Ge(100)-(2×1) bearing one H and one SH per dimer, with the SH groups lined up along one side of the row, etch step (*Ge)2(*GeH)Ge(SH) + HF(g) + H2O(g) → (*Ge)(*GeH)GeF(SH) + *GeH + H2O(g) (HF breaking the Ge-Ge back bond, with H2O as the proton's relay), at a site where one Ge atom starts bonded to S at 2.26, Ge at 2.45, Ge at 2.46, Ge at 2.50 Å, 1.28 nm² cell by rev-vdW-DF2//r2SCAN+rVV10 (remark: not checked against measurements) => co-adsorption energy of both molecules before reaction (negative if bound) -0.99 eV, reaction energy (from the separated reactants to the separated products) 0.43 eV, reaction energy (from the separated reactants to the separated products, at the best site found) 0.23 eV, reaction energy (from the separated reactants to the adsorbed products, before desorption) 0.00 eV
Si0.5Ge0.5(100), with OH on each dimer's Si and H on its Ge, on alternate sides of the row, etch step (*Ge)2(*GeH)Si(OH) + HF(g) + H2O(g) → (*Ge)2SiF(OH) + *GeH2 + H2O(g) (HF breaking the Si-Ge dimer bond, with H2O as the proton's relay), at the Si that starts bonded to O at 1.66, Ge at 2.39, Ge at 2.39 and Ge at 2.46 Å, whose 2.46 Å bond breaks, 1.22 nm² cell by r2SCAN+rVV10 (remark: not checked against measurements; one random arrangement of the alloy) => co-adsorption energy of both molecules before reaction (negative if bound) -1.30 eV, reaction energy (from the separated reactants to the separated products) -1.44 eV, reaction energy (from the separated reactants to the separated products, at the best site found) -1.50 eV, reaction energy (from the separated reactants to the adsorbed products, before desorption) -1.72 eV, desorption energy of the gaseous product 0.29 eV
a-SiO$_2$ with 4.1 OH/nm², etch step (*O)2SiF2 + HF(g) + NH3(g) → (*O)SiF3 + *OH + NH3(g) (HF breaking the Si-O back bond, with NH3 as the proton's relay), at a site where one Si atom starts bonded to F at 1.58, F at 1.58, O at 1.59, O at 1.61 Å, 1.45 nm² cell by rev-vdW-DF2//r2SCAN+rVV10 (remark: not checked against measurements; a proton is already shared or passed in the adsorbed state; one patch of a glass that a learned potential made; one site of one small amorphous model; the reference surface relaxed to a lower form; the surface is metastable, as it has a lower form) => co-adsorption energy of both molecules before reaction (negative if bound) -1.59 eV
amorphous Si3N4 with 4.3 NH2 and 4.3 NH per nm², etch step (*N)3Si(OH) + H2O(g) + H2O(g) → (*N)2Si(OH)2 + *NH + H2O(g) (H2O breaking the Si-N back bond, with a second H2O as the proton's relay), at the Si that starts bonded to O at 1.65, N at 1.74, N at 1.75 and N at 1.77 Å, whose 1.75 Å bond breaks, 1.16 nm² cell by RPBE//r2SCAN+rVV10 (remark: not checked against measurements; one patch of a glass that a learned potential made; one site of one small amorphous model; the surface is metastable, as it has a lower form) => co-adsorption energy of both molecules before reaction (negative if bound) -0.35 eV, reaction energy (from the separated reactants to the separated products, at the best site found) -0.08 eV
chlorinated rutile TiO2(110), with 2.6 terminal Cl and 2.6 bridging Cl per nm², etch step *TiCl2 + *O + HF(g) + H2O(g) → *TiCl2-F + *O-H + H2O(g), where F is shared with Ti (HF splitting its H-F bond over TiCl2 and O, with H2O as the proton's relay), at a site where one Ti atom starts bonded to O at 1.83, O at 1.84, O at 1.96, O at 2.01, Cl at 2.47, Cl at 2.50 Å, 1.15 nm² cell by RPBE//r2SCAN+rVV10 (remark: not checked against measurements; includes the strain of a crowded layer; sensitive to the slab's thickness) => co-adsorption energy of both molecules before reaction (negative if bound) -0.65 eV
OH-functionalized silicon (111) with a single Si-OH bond at each outermost atom, etch step (*Si)3Si(OH) + HF(g) + H2O(g) → (*Si)2SiF(OH) + *SiH + H2O(g) (HF breaking the Si-Si back bond, with H2O as the proton's relay), 1.15 nm² cell by HSE06-D3(BJ)//r2SCAN+rVV10 with a CCSD(T) cluster correction (remark: not checked against measurements) => co-adsorption energy of both molecules before reaction (negative if bound) -1.46 eV, reaction energy (from the separated reactants to the separated products) -0.73 eV, reaction energy (from the separated reactants to the adsorbed products, before desorption) -1.21 eV, desorption energy of the gaseous product 0.48 eV
amorphous Si2N2O with 1.7 NH2, 3.4 OH and 3.4 NH per nm², etch step (*NH)2(*O)Si(OH) + HF(g) + HF(g) → (*NH)(*O)SiF(OH) + *NH2 + HF(g) (HF breaking the Si-N back bond, with a second HF as the proton's relay), at the Si that starts bonded to O at 1.62, O at 1.66, N at 1.70 and N at 1.73 Å, whose 1.73 Å bond breaks, 1.18 nm² cell by HSE06-D3(BJ)//r2SCAN+rVV10 (remark: not checked against measurements; one patch of a glass that a learned potential made; one site of one small amorphous model; the surface is metastable, as it has a lower form) => co-adsorption energy of both molecules before reaction (negative if bound) -1.60 eV
MgO(111) hydroxylated with 13.1 bridging OH nm⁻², etch step *Mg + *OH + HF(g) + H2O(g) → *Mg-F + H2O(g) + H2O(g) (HF turning OH into H2O, with H2O as the proton's relay), 0.91 nm² cell by r2SCAN+rVV10 (remark: not checked against measurements) => co-adsorption energy of both molecules before reaction (negative if bound) -1.32 eV, reaction energy (from the separated reactants to the separated products) -0.94 eV